Calculated properties

Task: estimate the DFT-r2SCAN result for orthorhombic Ni5In [Cmmm, No. 65] (remark: doubtful).
Answer: bulk modulus K 182 GPa

Task: estimate the DFT (LDA) result for the (110) facet of tetragonal Sc2Ag3 [I4/mmm, No. 139] (4.9 Å thick film) (remark: doubtful: it includes the strain energy of another functional's geometry).
Answer: surface energy 1.31 J/m²

Task: estimate the DFT-PBEsol result for the Sn_Si⁰ defect (next to 3 Si and 1 Sn) in monoclinic ordered Si2.5Sn1.5C [Cm, No. 8] (30-atom supercell).
Answer: density of states within about 0.4 eV of the Fermi energy 0.204 states/eV per atom

Task: estimate the r2SCAN+D3(BJ) result for the P_S defect (site 4 of 10) in trigonal Hf2Zr2NbS10 [P3m1, No. 156] (on 1 of 30 sublattice sites).
Answer: lattice parameter along the a axis 3.597 Å, unit-cell edge length c 29.09 Å, mean distance between the dopant and its 3 nearest neighbours 2.552 Å and relative variation of the volume per atom -0.737 %